Computed values

Experimentally, undoped SZn (4H, P63mc) has a band gap of 3.85 eV.
Q: What does HSE06 give for a vanadium-on-zinc substitution (site 2 of 2) in 4H-SZn (site fraction 1/16) (remark: doubtful)?
A: The calculated widest DOS gap near the Fermi level EF is 1.329 eV.